Computed values

Compound & Symmetry & System & Functional & Remark & Result & measured \\
\hline
LiCaLuMg$_{13}$Se$_{15}$S & R3m & - & r2SCAN & - & formation energy -1.56 eV/atom & - \\
GeNbWO$_{5}$N & Cc & - & r2SCANh & - & magnetic moment 0.00 μB/atom & - \\
NaNbTe2 & P63/mmc & (10-13) surface & r2SCAN & perhaps lowered by a distortion & surface energy 0.53 J/m2 & - \\
BiAlHfO$_{5}$ & P-1 & temperature: 300 & Boltzmann equation in PET-MAD, on a structure that the potential relaxed and DFT didn't & - & mean lattice thermal conductivity at 300 K by the Boltzmann equation in a learned potential 2.82 W/(m K); lattice thermal conductivity in its best direction at 300 K by the Boltzmann equation in a learned potential 3.34 W/(m K); lattice thermal conductivity in its worst direction at 300 K by the Boltzmann equation in a learned potential 2.42 W/(m K); ratio of the best direction's lattice thermal conductivity to the worst's at 300 K by the Boltzmann equation in a learned potential 1.38; mean lattice thermal conductivity with one isotope of each element at 300 K by the Boltzmann equation in a learned potential 2.82 W/(m K); mean width of the phonons, as a share of their frequency, at 300 K by the Boltzmann equation in a learned potential 2.90 % & - \\
Ti$_{3}$SeS$_{5}$ & Pmn2$_{1}$ & - & DD-RSH-CAM with spin-orbit coupling & - & computed band gap 0.52 eV & - \\
Ag2PtO3 & Cm & - & r2SCAN & - & volume 13.6 Å³/atom & - \\
Mo$_{5}$B$_{6}$ & Cmmm & - & r2SCAN & - & density 8.35 g/cm³; energy above competing phases 41 meV/atom; cohesive energy 6.40 eV/atom; states at Fermi level 0.39 per eV per atom & - \\
Sc$_{2}$TiO$_{5}$ & Cmcm & - & HSE06 & - & computed band gap 4.93 eV & - \\
GaB$_{4}$N$_{4}$ & P-6m2 & - & r2SCAN+rVV10 & - & density 2.84 g/cm³; energy above competing phases 77 meV/atom; cohesive energy 6.44 eV/atom; states at Fermi level 0.06 per eV per atom & - \\
HfNbBi$_{2}$ & P4mm & - & r2SCAN+D4 & - & volume 26.2 Å³/atom & - \\
Mg$_{2}$FeGaAl$_{2}$O$_{8}$ & C222$_{1}$ & - & r2SCAN+U & - & bulk modulus 201 GPa & - \\
Li$_{4}$Ca(O$_{2}$)$_{3}$ & P-6c2 & - & r2SCAN+rVV10 & - & volume 10.4 Å³/atom & - \\
Li$_{2}$S & P6$_{3}$/mmc & - & HSE06 & - & computed band gap 4.07 eV & - \\
UNi3 & P63/mmc & - & r2SCAN & - & density 12.35 g/cm³; energy above competing phases 61 meV/atom; cohesive energy 5.04 eV/atom; states at Fermi level 1.16 per eV per atom & - \\
β-MnO$_{2}$ & - & - & r2SCAN & - & density 5.25 g/cm³; cohesive energy 4.98 eV/atom & density 5.026 g/cm³ (pyrolusite, given as specific gravity), cohesive energy 4.4716 eV per atom (tetragonal, 0 K) \\
Sn$_{4}$TeSe$_{7}$ & R3m & - & r2SCAN & - & volume 28.2 Å³/atom & - \\
La$_{2}$NiGe$_{6}$ & Cmce & - & r2SCAN, from the Fermi surface & - & mean plasma frequency 2.14 eV & - \\
TlCuSb$_{2}$Te$_{4}$ & R3m & - & r2SCANh & - & magnetic moment 0.00 μB/atom & - \\
WIrPt & Imm2 & - & r2SCAN & - & density 21.15 g/cm³; energy above competing phases 62 meV/atom; cohesive energy 7.22 eV/atom; states at Fermi level 0.52 per eV per atom & - \\
MnAlSi & P4/mmm & carriers: holes & HSE06 & - & hole mass in HSE06, in the lightest direction 1.01 mₑ; hole mass in HSE06, in the heaviest direction 21.26 mₑ; assured density-of-states mass of the holes in HSE06 2.00 mₑ; complexity factor of the holes in HSE06 3.1; assured complexity factor of the holes in HSE06 2.3; least vertical distance from the holes' band to the next, near its edge, in HSE06 0.38 eV & - \\
triclinic ZnMoO$_{4}$ & - & - & r2SCAN & - & bulk modulus 73 GPa & - \\
Zn$_{16}$Zr$_{15}$TiN$_{32}$ & P3m1 & - & r2SCAN & - & density 6.20 g/cm³; energy above competing phases 6 meV/atom; cohesive energy 5.28 eV/atom & - \\
ScAs & P6$_{3}$/mmc & (11-20) surface & r2SCAN & - & surface energy 0.76 J/m2 & - \\
Sc$_{18}$C$_{2}$O$_{6}$N$_{9}$H & Pmmm & - & r2SCAN, for the best-conducting or the mean polarisation & above a zero of ε1 at 1.77 eV that is too damped to count & energy of the lowest plasmon for the best-conducting or the mean polarisation 13.32 eV & - \\